Computed values

[PBEsol ΔSCF on r²SCAN+rVV10 geometries] clean (001) face of HfO2 in the monoclinic phase, C atom (bonded to 3 H and In; one of 2 alike) of intact adsorbed InMe3, at a coverage of 0.95/nm² (remark: not checked against measurements; the surface is metastable, as it has a lower form): ΔEB(C 1s) relative to gas-phase TMIn (C bound to 3 H and In) = -0.10 eV
[r²SCAN+rVV10] α-cristobalite SiO2(101) with 4.9 single silanols per nm², band of the C-C stretch of CH bonded to two C and Hf (the lower in wavenumber of 2 such; one mode per cell) at the reacting site after the step O-Hf(C5H5)(NMe2)(OH)* + H2O → O-Hf(C5H5)(OH)2* + HNMe2 (earlier: HfCp(NMe2)3 binds at O-H and loses NMe2 as HNMe2, then H2O replaces the grafted group's NMe2 with OH, releasing HNMe2), 1.6 nm² cell (remark: not checked against measurements; the product may have lower forms): IR band intensity per simulation cell (electric field along the surface normal) = 0.2 km/mol
[HISS] Ge (germanium), C_Ge–N_Ge pair, total magnetic moment 0 μB for q = -1 and 1 μB for q = -2, metastable configuration at q = -1 (remark: it has rearranged away from the named sites; one charge is never the lowest (negative U)): configuration coordinate displacement ΔQ for the -1/-2 transition = 3.11 amu^½ Å, maximum atomic displacement between charge states -1 and -2 = 0.15 Å
[PBEsol ΔSCF on r²SCAN+rVV10 geometries] hydroxylated α-Al2O3(0001), with 15.3 bridging OH per nm², Al atom (in C4H10AlO3; bonded to 2 C and O, and to 2 O of the surface) of the adsorbed product of the step O-AlEt2* + O3 → O-AlEt(CH2CH2-OOOH)* (earlier: AlEt3 monomer binds at O-H and loses Et as C2H6), coverage 0.73 per nm² (remark: not checked against measurements; the product may have lower forms): Al 2p3/2 CLS (reference: Al coordinated to 3 C in a free Et3Al molecule) = -1.81 eV
[detailed balance with unit sticking on rev-vdW-DF2] Ru(acac)2(CO)2 adsorbed on Ru(10-11), acac: acetylacetonate (remark: this method missed its lab check on binding energies): desorption rate constant at 200 °C, log10(k/s⁻¹) = -27.9, desorption rate constant at 300 °C, log10(k/s⁻¹) = -19.1, desorption rate constant at 400 °C, log10(k/s⁻¹) = -13.0
[r²SCAN with HSE06 band edges] monoclinic zirconium oxide, point defect Y_Zr (remark: less sure for a partly filled d or f shell; the host's gap may be too narrow; the carriers probably lie mostly on the host's atoms; this method missed its lab check): transition level ε(+/−) measured from the VBM = 0.78 eV, transition level ε(+/−) measured down from the CBM = 4.43 eV